compound, space group, method, average volume per atom [Å^3/atom]
InAl₃N₃P, "Cm, monoclinic", PET-OMat-S (machine-learned potential), 15.3
MgPdPtGe2, I-4m2, MACE-MPA-0 (machine-learned potential), 18.4
Sr2Ni3Ag4, Fmmm, DFT-HSE06, 18.9
Li₂GeTe₃, "Imm2, orthorhombic", DFT-PBEsol, 29.5